Computed values

1. B_1 on Pt(111): r2SCAN+rVV10 (remark: not checked against measurements; the program warned about an electronic state) adatom adsorption energy, E_ads = E(slab+atom) − E(slab) − E(atom) -6.884 eV